Sc2AlN3 in I4/mmm by HSEsol → calculated Eg (direct) 1.422 eV
ZnSnO2 in P4mm by PBE+D3(BJ) (remark: doubtful) → orientationally averaged effective hole mass (harmonic average) 1.098 mₑ